First-principles data

Task: estimate the harmonic transition-state theory on RPBE//rev-vdW-DF2 result for the reaction Ru(C2H5)Cp(CO)2* → RuCp(CO)2* + C2H5* on Ru(0001) precovered with 7.5 NH per nm² (1.59 nm² cell) (remark: may be too fast, as any rise to the separated fragments isn't counted; the reactant is unbound in this method, so this means little).
Answer: log10 of the forward rate constant in s⁻¹ (200 °C) 1.8, log10 of the forward rate constant in s⁻¹ (300 °C) 3.7 and log10 of the forward rate constant in s⁻¹ (400 °C) 5.1